{"formula": "LiCuO2", "sg": "C2/m", "case": "compare: structure", "xc": "PBEsol against the same structure", "energy in PBEsol above the lower structure in its try's report [meV per atom]": 32}
{"formula": "Mg(OH)2", "sg": "Fdd2", "case": "compare: structure", "xc": "PBEsol against the same structure", "energy in PBEsol above the lower structure in its try's report [meV per atom]": 28}